First-principles data

sodium interstitial near the heterointerface of an amorphous Al2O3 film on amorphous InGa3Zn2O8, 1.5 Å into the amorphous InGa3Zn2O8 from interface 2, bonded to 5 O + 1 Zn at charge +1 by r2SCAN (remark: one site in one model; shallow levels aren't counted; includes a wider rearrangement of the stack; the defect moves or rebonds away from this site) → equilibrium charge state over the entire bandgap of amorphous InGa3Zn2O8 1 e